LiY2Ti2O5S2 in Immm by r²SCAN => average phonon frequency ⟨ω⟩ 313 1/cm, Debye temp. (from avg. phonon frequency) 600 K, largest phonon band gap 0 1/cm, zero-point energy correction 58.2 meV per atom, specific isochoric heat capacity c<sub>v</sub> at T = 298 K 0.573 J/g·K
Sc<sub>3</sub>Se<sub>2</sub>S<sub>2</sub> in C2/m, No. 12 by r²SCAN => scandium phonon band centre 198 1/cm, selenium phonon band centre 150 1/cm, sulfur phonon band centre 252 1/cm
CdBeSe<sub>2</sub> in Cm, No. 8 by r²SCAN => cadmium phonon band centre 104 1/cm, beryllium phonon band centre 423 1/cm, selenium phonon band centre 156 1/cm
ordered Ba<sub>0.25</sub>Ca<sub>0.75</sub>Se in P4/mmm, No. 123 by r2SCAN+rVV10 => barium phonon band centre 109 1/cm, calcium phonon band centre 154 1/cm, selenium phonon band centre 119 1/cm
Ag2TeCl6 in R-3 by r2SCAN+rVV10 => silver phonon band centre 60 1/cm, tellurium phonon band centre 133 1/cm, chlorine phonon band centre 149 1/cm
RhRuF<sub>6</sub> in R-3, No. 148 by r²SCAN => rhodium phonon band centre 249 1/cm, ruthenium phonon band centre 255 1/cm, fluorine phonon band centre 345 1/cm
CaB<sub>12</sub>H<sub>12</sub> in C2/c, No. 15 by r²SCAN => calcium phonon band centre 150 1/cm, boron phonon band centre 725 1/cm, hydrogen phonon band centre 1384 1/cm
Sr<sub>2</sub>MnGe<sub>2</sub>O<sub>7</sub> melilite by r2SCAN+U => strontium phonon band centre 119 1/cm, manganese phonon band centre 208 1/cm, germanium phonon band centre 294 1/cm, oxygen phonon band centre 430 1/cm